Q: What does HSE06 hybrid DFT give for LiBiF6 [R-3]?
A: The calculated band gap Eg is 5.14 eV.

Q: What does DFT (PBE) give for CaLa3 [Pm-3m]?
A: The theoretical density is 5.00 g/cc, the energy relative to the most stable decomposition products is 66 meV per atom, the E_coh per atom is 3.59 eV per atom and the total density of states (TDOS) at EF is 1.70 per eV per atom.

Q: What does r2SCAN meta-GGA give for LiPtIn2 [Fm-3m]?
A: The formation energy is -0.59 eV per atom.

Task: estimate the r²SCAN+rVV10 result for ScInF6 [R-3].
Answer: largest principal effective mass of holes 10.84 m_0, energy separation to the next band at the valence band maximum 0.07 eV, closest approach in energy of the next band to the lowest conduction band in the vicinity of the CBM 1.03 eV and minimum splitting between the top two valence bands near the VBM 0.00 eV

Q: What does r²SCAN+rVV10 give for Th2PtSi3 [Imm2]?
A: The magnetization M is 0.00 μ_B/atom.

Task: estimate the r2SCAN meta-GGA result for TlNi2S2 [I4/mmm].
Answer: formation energy -0.39 eV per atom

Q: What does PBEsol give for Si: the Si(001) surface with 3 O and 1 H added, structure 844ce3?
A: The energy relative to the starting structure is -7.99 eV.

Task: estimate the r2SCAN meta-GGA result for CaRh3B2 [P6/mmm].
Answer: theoretical density 7.88 g/cc, energy relative to the most stable decomposition products -9 meV per atom, E_coh per atom 5.80 eV per atom and total density of states (TDOS) at EF 0.18 per eV per atom

Task: estimate the r²SCAN+rVV10 result for NaY3C [P-3m1].
Answer: V/N 27.6 Å3/atom

Task: estimate the r²SCAN+rVV10 result for the (100) surface of Po [Pm-3m].
Answer: work function 4.54 eV

Q: What does r2SCAN meta-GGA give for La2Ir2Al [C2/c]?
A: The V/N is 22.4 Å3/atom.

Q: What does r2SCAN meta-GGA give for CoAl3O6 [P2]?
A: The magnetization M is 0.00 μ_B/atom.

Q: What does r2SCAN meta-GGA give for MgGa (110) [I41/a]?
A: The surface formation energy is 0.70 J/m2.

Q: What does HSE06 hybrid DFT give for LiLuO2 [Pnma]?
A: The calculated min. direct gap is 6.12 eV.

Q: What does B3LYP-D3(BJ) give for BCl3 at 200 °C?
A: The TS energy on the oxide surface is 0.34 eV and the surface reaction energy on oxide is -0.72 eV.

Q: What does r²SCAN+rVV10 give for LaCI [C2/m]?
A: The magnetization M is 0.00 μ_B/atom.